{"compound": "In2BiS4", "space_group": "Imma", "system": "+4.5% uniaxial strain along [010], other dimensions held", "method": "MS-PBEl", "remark": "doubtful: the average over energy may be far from the value at the Fermi level itself, and can even change the other way", "density of states within about 0.4 eV of the Fermi energy [states/eV per atom]": 0.249}